[mBJ] MgCd4Se2Te3 in I-4m2, +1.5% uniaxial strain along [110]: calculated energy band gap = 1.90 eV
[GGA-PBEsol] GeBi₂Te₄, 2D form: electron effective mass = 0.10 m₀
[PET-OMat-S (machine-learned potential)] rutile CrO2 in P42/mnm, -2.4% biaxial strain in the (110) plane, other dimensions held: strain energy Es = 21.04 meV per atom, mean in-plane normal stress in the tension-positive convention = -15.10 GPa
[PET-OMAD-S (machine-learned potential)] Sc5AlN6 in P31m: elastic stiffness constant C44 = 127.8 GPa, VRH Poisson's ratio = 0.303, longitudinal wave velocity of the polycrystalline aggregate = 8.454 km/s, aggregate shear-wave velocity VS = 4.494 km/s, Debye characteristic temperature from elastic data = 642.3 K
[GW (G₀W₀@PBE)] rhombohedral Li₂ClBr in R-3m, shear strain of +2.25% between the [1-100] and [0001] directions: calculated energy band gap = 7.34 eV
[HSE] rhombohedral GeBi₂As₂I₂ in R-3m: calculated energy band gap = 0.45 eV
[GGA-PBE] monoclinic ZnNa₂O₂ in P2₁/c: formation energy from the elements = -1.38 eV/atom [measured: ZnNa2O2 (phase not stated): formation enthalpy = -188 kcal/mol (298 K)]
[GGA-PBEsol] tetragonal VBi₂PO₈ in I-4: electron effective mass = 2.15 m₀
[SevenNet-l3i5 (machine-learned potential)] Sr2TiPbO6 in Fm-3m (remark: without LO-TO splitting): maximum zone-center phonon frequency (no LO-TO splitting) = 763 cm^-1
[LDA] SnO2 in P3121: calculated density = 5.687 g/cc, mean NN distance = 1.947 angstrom, lattice constant a = 5.013 angstrom, cell parameter along the c axis = 6.066 angstrom, mean Sn-site bond distance (CN = 4) = 1.956 angstrom [measured: SnO2 (P42/mnm): density = 7 g/cm³ (288 to 298 K)]
[GGA-PBE] tetragonal Ti₂CaBaO₆ in P4/mmm, uniaxially strained by +1% along [001]: strain energy Es = 0.942 meV per atom, uniaxial stress (+ tensile, − compressive) = 2.416 GPa
[HSE06@PBE] InGaPAs in P3m1, -1% uniaxial strain along [0001]: calculated energy band gap = 0.78 eV
[LAK] Sn3Ge2Si in Cm: DOS within ~0.2 eV of EF = 0.023 states/eV per atom
[CHGNet 0.3.0 (machine-learned potential)] monoclinic Bi₂In₂Ni₃ in C2/m, +4.5% biaxial strain in (100), no Poisson relaxation: strain energy Es = 33.96 meV per atom, mean in-plane normal stress in the tension-positive convention = 5.360 GPa
[GGA-PBE] hcp Fe in P6₃/mmc (remark: doubtful): lattice constant a = 2.458 angstrom, cell parameter along the c axis = 3.887 angstrom, calculated density = 9.120 g/cc, mean NN distance = 2.406 angstrom [measured: Fe (α bcc, Im-3m): density = 7.9 g/cm³]
[PET-OMAD-S (machine-learned potential)] cubic MgZr in Pm-3m: polycrystalline shear modulus in the Voigt-Reuss-Hill approximation = 29.15 GPa, Young's modulus (Voigt–Reuss–Hill average) = 76.72 GPa, VRH Poisson's ratio = 0.316
[HSE] wurtzite InN in P63mc: calculated energy band gap = 0.70 eV [measured: band gap = 0.7 eV (approximate)]
[GGA-PBE] cubic Ga₅Ca in F-43m: electronic DOS g(EF) = 0.595 states/eV per atom
[GGA-PBE] tetragonal Ru₂HfY in P4/mmm, (001) plane strained biaxially by -2.4%: volume per atom = 17.8 Å^3/atom
[PBE+D3] Ba3Al2Si2 in Immm, +2% biaxial strain in the (010) plane: calculated energy band gap = 0.00 eV
[PET-OMAD-S+D3(BJ) (machine-learned potential)] monoclinic W₂InCuO₈ in P2, +2% uniaxial deformation along [001], cell otherwise fixed: strain energy Es = 3.737 meV per atom, uniaxial stress (+ tensile, − compressive) = 5.140 GPa
[GGA-PBE] tetragonal Li₂KPS₄ in I-42m (remark: without LO-TO splitting): maximum zone-center phonon frequency (no LO-TO splitting) = 519 cm^-1
[GGA-PBE] monoclinic Ta₂PSbS₂ in Cm, shear strain of +2.25% between the [010] and [100] directions: mean NN distance = 2.513 angstrom, smallest first-neighbour distance of antimony = 2.593 angstrom, distance from Sb to its farthest first-shell neighbor = 3.351 angstrom
[r²SCAN] tetragonal AlB₃N₄ in P-4m2, (110) plane strained biaxially by -3%: lattice constant a = 2.657 angstrom, cell parameter along the c axis = 7.533 angstrom, calculated density = 3.610 g/cc, mean NN distance = 1.605 angstrom, smallest first-neighbour distance of aluminum = 1.785 angstrom, distance from Al to its farthest first-shell neighbor = 1.785 angstrom